HSE06 at r2SCAN's lattice run on monoclinic HfO2 (P21/c), Al on Hf's site next to N on O's site, charge +2, at a 3-fold site of O, C1 symmetry finished: mean separation of the defect's nitrogen atom from 2 neighbouring oxygen atoms = 1.423 Å
PBEsol at r2SCAN's lattice run on InGaZnO₄ (P2/m, no. 10), vacancy on the In sublattice paired with N on the O site, Ga and Zn ordered in rows, charge +2, C1 symmetry finished: mean separation of the defect's nitrogen atom from 2 neighbouring oxygen atoms = 1.269 Å